DFT results

We ran r²SCAN on r²SCAN+rVV10 geometries on an O atom (bonded to Mo, and to Zr of the surface) of intact adsorbed MoO2Cl2 on bare monoclinic ZrO2(-111) (coverage 0.75 per nm²) (remark: at best metastable, as a reacted form is lower) and found that its Bader charge of O (ground state) is -0.99 e, its Bader charge of O (with the core hole, counting its charge) is -0.66 e and its adsorbate's gain of Bader electrons with the core hole (which overstates the charge transfer) is 0.35.
When a surface O atom (bonded to H and Al, and to Ge of the adsorbate; 0.1 Å below the adsorbate-free surface's top heavy atom) beside intact adsorbed GeCl4 on OH-terminated amorphous Al2O3 (7.2 OH nm⁻²) (adsorbed at a surface density of 0.90 × 10¹⁴ per cm²) is calculated with r²SCAN on r²SCAN+rVV10 geometries (remark: one small patch, and a learned potential made the glass; the surface is metastable, as it has a lower form; a bond of the surface opens), the Bader charge of O (ground state) is -1.38 e and the Bader charge of O (with the core hole, counting its charge) is -0.89 e.
When a surface O atom (bonded to 2 Si, and to B of the adsorbate; 1.4 Å below the adsorbate-free surface's top heavy atom) beside intact adsorbed BF3 on dried amorphous SiO2 surface with strained, exposed Si and a free OH density of 1.4 nm⁻² (adsorbed at a surface density of 0.69 × 10¹⁴ per cm²) is calculated with r²SCAN on r²SCAN+rVV10 geometries (remark: one small patch, and a learned potential made the glass; the surface is metastable, as it has a lower form; at best metastable, as a reacted form is lower), the Bader charge of O (ground state) is -1.60 e and the Bader charge of O (with the core hole, counting its charge) is -0.94 e.
When a surface O atom (bonded to 3 Zn, and to N of the adsorbate; 1.7 Å below the adsorbate-free surface's top heavy atom) beside reacted NF3 (split into NO (with O from the slab, on O), F (on In and Zn) and 2 × F (on Ga)) on bare a-InGaZnO4 (adsorbed at a surface density of 0.86 × 10¹⁴ per cm²) is calculated with r²SCAN on r²SCAN+rVV10 geometries (remark: one small patch, and a learned potential made the glass; other products may be lower; less sure, as electrons probably drifted into a level that the hole pulls down), the Bader charge of O (with the core hole, counting its charge) is -0.59 e.
We ran r²SCAN on r²SCAN+rVV10 geometries on a surface O atom (bonded to 3 Hf, and to Hf of the adsorbate; 0.4 Å below the adsorbate-free surface's top heavy atom) beside intact adsorbed Hf(NEtMe)4 on clean (-111) face of HfO2 in the monoclinic phase (adsorbed at a surface density of 0.76 × 10¹⁴ per cm²) and found that its Bader charge of O (ground state) is -1.38 e and its Bader charge of O (with the core hole, counting its charge) is -0.84 e.
We ran DFT (r2SCAN) on a lanthanum-on-hafnium substitution (La_Hf) in zircon-type hafnium orthosilicate (charge -1, atom: O with 1 Si at 1.60 Å, 1 Hf at 2.14 Å and 1 La at 2.31 Å, 2.3 Å from the defect) and found that its Bader charge of O (ground state) is -1.49 e and its change in the Bader charge of O (from the perfect crystal) is -0.01 e.
When an O atom (bonded to 2 Si and Ti of the surface) of reacted NO (split into N (on Si and Ti) and O (on Si and Ti)) on bare C54-TiSi2(001) (coverage 0.64 per nm²) is calculated with r²SCAN on r²SCAN+rVV10 geometries (remark: the thin slab distorts; the surface is metastable, as it has a lower form; other products may be lower), the Bader charge of O (ground state) is -1.63 e, the Bader charge of O (with the core hole, counting its charge) is -1.02 e and the adsorbate's gain of Bader electrons with the core hole (which overstates the charge transfer) is 0.40.
When P on O's site in bixbyite In2O3 (Ia-3) (charge +1, atom: O with 1 P at 1.70 Å and 2 In at 2.21 to 2.23 Å, 1.7 Å from the defect) is calculated with DFT (r2SCAN), the Bader charge of O (ground state) is -1.41 e and the change in the Bader charge of O (from the perfect crystal) is -0.12 e.
When an O atom (bonded to C, and to Mo of the surface) of intact adsorbed tricarbonyl(1,3-cyclohexadiene)ruthenium on Mo(110), with half a layer of O in threefold hollows (2×1) (coverage 0.89 per nm²) is calculated with r²SCAN on r²SCAN+rVV10 geometries (remark: at best metastable, as a reacted form is lower), the Bader charge of O (ground state) is -1.15 e, the Bader charge of O (with the core hole, counting its charge) is -0.77 e and the adsorbate's gain of Bader electrons with the core hole (which overstates the charge transfer) is 0.86.
When an O atom (in CO2; bonded to C, and to Si of the surface) of reacted CO2 (inserted into a surface Si-Si bond) on H/Si(100)-(2×1) (1 ML, one H per dimer atom) (adsorbed at a surface density of 0.85 × 10¹⁴ per cm²) is calculated with r²SCAN on r²SCAN+rVV10 geometries (remark: other products may be lower), the Bader charge of O (ground state) is -1.40 e, the Bader charge of O (with the core hole, counting its charge) is -0.82 e and the adsorbate's gain of Bader electrons with the core hole (which overstates the charge transfer) is 0.36.
When a hafnium vacancy defect next to interstitial hydrogen (Vac_Hf–H_i) in ordered Hf0.5Zr0.5O2 (Pc, no. 7) (ferroelectric orthorhombic phase with alternating (001) planes of Hf and Zr, q = -1) is calculated with DFT (r2SCAN), the Bader charge of O (one atom 2.9 Å from the defect's centre) is -1.29 e, the Bader charge of O (one atom 3.0 Å from the defect's centre) is -1.26 e, the Bader charge of Zr (one atom 3.0 Å from the defect's centre) is 2.66 e, the Bader charge of Zr (one atom 3.1 Å from the defect's centre) is 2.66 e, the Bader charge of Zr (one atom 3.2 Å from the defect's centre) is 2.67 e and the Bader charge of Zr (one atom 3.4 Å from the defect's centre) is 2.66 e.